{"formula": "AuCoIn", "sg": "#156", "xc": "PBEsol+DMFT", "max. long-lived d moment (PM state) [μB]": 0.794, "maximum equal-time d-shell moment [μB]": 1.538, "mass enhancement m*/m": 2.372}
{"formula": "CuAl2-type iron digermanide", "case": "point defect As_Ge, 1 in 16", "xc": "PBEsol+DMFT", "max. long-lived d moment (PM state) [μB]": 0.975, "maximum equal-time d-shell moment [μB]": 1.924}
{"formula": "BaCuO6Te", "sg": "#149", "case": "(11-20) surface plane, 10.3 Å film", "xc": "PBEsol+DMFT", "max. long-lived d moment (PM state) [μB]": 0.037, "maximum equal-time d-shell moment [μB]": 0.896}
{"formula": "GeI6Mn2", "sg": "#162", "case": "point defect Mn_I^×, 27-atom cell", "xc": "PBEsol+DMFT", "remark": "not the ground state", "max. long-lived d moment (PM state) [μB]": 4.865, "maximum equal-time d-shell moment [μB]": 4.878}
{"formula": "MnGeCl4", "sg": "C2/m", "case": "neutral Cl-on-Ge antisite, 36-atom cell", "xc": "PBEsol+DMFT", "max. long-lived d moment (PM state) [μB]": 4.861, "maximum equal-time d-shell moment [μB]": 4.875}
{"formula": "full-Heusler Co2FeSi", "case": "point defect Cr_Fe, 1 in 8", "xc": "PBEsol+DMFT", "max. long-lived d moment (PM state) [μB]": 2.902, "maximum equal-time d-shell moment [μB]": 3.263}
{"formula": "chromium disilicide", "sg": "#70", "xc": "PBEsol+DMFT", "max. long-lived d moment (PM state) [μB]": 0.059, "maximum equal-time d-shell moment [μB]": 1.829, "mass enhancement m*/m": 1.145}
{"formula": "CrHO2", "sg": "#9", "case": "point defect Vac_O^× (site 1 of 2), 32-atom cell", "xc": "PBEsol+DMFT", "max. long-lived d moment (PM state) [μB]": 2.973, "maximum equal-time d-shell moment [μB]": 3.122}
{"formula": "Cu4MnSc5", "sg": "#123", "xc": "PBEsol+DMFT", "max. long-lived d moment (PM state) [μB]": 3.265, "maximum equal-time d-shell moment [μB]": 3.468}
{"formula": "CrH6K2Na", "sg": "#225", "xc": "PBEsol+DMFT", "max. long-lived d moment (PM state) [μB]": 3.322, "maximum equal-time d-shell moment [μB]": 3.498}
{"formula": "ordered Fe3Sn0.5Si0.5", "sg": "#123", "xc": "PBEsol+DMFT", "max. long-lived d moment (PM state) [μB]": 2.388, "maximum equal-time d-shell moment [μB]": 2.628}
{"formula": "RhRuSi2Sr", "sg": "#119", "case": "(100) surface plane, 4.2 Å film", "xc": "PBEsol+DMFT", "max. long-lived d moment (PM state) [μB]": 0.123, "maximum equal-time d-shell moment [μB]": 1.425, "mass enhancement m*/m": 1.115}
{"formula": "F6GaNiTl", "sg": "#149", "case": "(11-20) surface plane, 10.4 Å film", "xc": "PBEsol+DMFT", "max. long-lived d moment (PM state) [μB]": 1.935, "maximum equal-time d-shell moment [μB]": 1.952}
{"formula": "Al5CaRh", "sg": "#123", "xc": "PBEsol+DMFT", "max. long-lived d moment (PM state) [μB]": 0.043, "maximum equal-time d-shell moment [μB]": 1.096}
{"formula": "IrLa2O2P2Rh", "sg": "#115", "case": "point defect Vac_O^× (site 1 of 2), 32-atom cell", "xc": "PBEsol+DMFT", "max. long-lived d moment (PM state) [μB]": 0.142, "maximum equal-time d-shell moment [μB]": 1.209}
{"formula": "chalcopyrite-type zinc germanium phosphide", "case": "point defect Cu_Ge, 1 in 8", "xc": "PBEsol+DMFT", "max. long-lived d moment (PM state) [μB]": 0.009, "maximum equal-time d-shell moment [μB]": 0.330}